{"formula": "CaLaMn2O6", "sg": "P21/m, #11", "xc": "r2SCAN+U", "mean Bader atomic volume of calcium [Å3]": 11.7, "mean Bader atomic volume of lanthanum [Å3]": 16.7, "mean Bader atomic volume of manganese [Å3]": 6.9, "mean Bader atomic volume of oxygen [Å3]": 11.7}
{"formula": "indium monotelluride", "sg": "P63/mmc, #194", "xc": "r2SCAN+rVV10", "mean Bader atomic volume of indium [Å3]": 27.6, "mean Bader atomic volume of tellurium [Å3]": 44.2}
{"formula": "NpAm2N4", "sg": "Pbam, #55", "xc": "r2SCAN meta-GGA", "mean Bader atomic volume of neptunium [Å3]": 15.0, "mean Bader atomic volume of americium [Å3]": 17.9, "mean Bader atomic volume of nitrogen [Å3]": 13.1}
{"formula": "C14H40Si6", "sg": "P-1, #2", "xc": "r2SCAN+rVV10", "mean Bader atomic volume of silicon [Å3]": 4.8, "mean Bader atomic volume of carbon [Å3]": 14.7, "mean Bader atomic volume of hydrogen [Å3]": 7.5}
{"formula": "AgPbAsTe3", "sg": "P21/m, #11", "xc": "r2SCAN+rVV10", "mean Bader atomic volume of silver [Å3]": 20.0, "mean Bader atomic volume of lead [Å3]": 27.1, "mean Bader atomic volume of arsenic [Å3]": 20.9, "mean Bader atomic volume of tellurium [Å3]": 34.7}
{"formula": "SrAg2Ge2", "sg": "I4/mmm, #139", "xc": "r2SCAN meta-GGA", "mean Bader atomic volume of strontium [Å3]": 19.1, "mean Bader atomic volume of silver [Å3]": 21.4, "mean Bader atomic volume of germanium [Å3]": 22.7}
{"formula": "Sr2AgAu4Zn3", "sg": "P-4m2", "xc": "r2SCAN meta-GGA", "mean Bader atomic volume of strontium [Å3]": 19.4, "mean Bader atomic volume of silver [Å3]": 21.3, "mean Bader atomic volume of gold [Å3]": 27.5, "mean Bader atomic volume of zinc [Å3]": 15.8}
{"formula": "SrAu2Bi4", "sg": "Cmmm", "xc": "r2SCAN+rVV10", "mean Bader atomic volume of strontium [Å3]": 20.9, "mean Bader atomic volume of gold [Å3]": 28.7, "mean Bader atomic volume of bismuth [Å3]": 31.0}
{"formula": "SnGe5Te7", "sg": "Cmc21", "xc": "r2SCAN+rVV10", "mean Bader atomic volume of tin [Å3]": 26.3, "mean Bader atomic volume of germanium [Å3]": 19.7, "mean Bader atomic volume of tellurium [Å3]": 33.9}
{"formula": "UOs4B4", "sg": "I41/acd, #142", "xc": "r2SCAN meta-GGA", "mean Bader atomic volume of uranium [Å3]": 17.2, "mean Bader atomic volume of osmium [Å3]": 15.3, "mean Bader atomic volume of boron [Å3]": 7.2}
{"formula": "Ba3MgZn2", "sg": "P4/mmm, #123", "xc": "r2SCAN meta-GGA", "mean Bader atomic volume of barium [Å3]": 33.0, "mean Bader atomic volume of magnesium [Å3]": 43.8, "mean Bader atomic volume of zinc [Å3]": 37.9}
{"formula": "Cs2SrH4", "sg": "I4/mmm, #139", "xc": "r2SCAN+rVV10", "mean Bader atomic volume of cesium [Å3]": 41.8, "mean Bader atomic volume of strontium [Å3]": 20.0, "mean Bader atomic volume of hydrogen [Å3]": 18.3}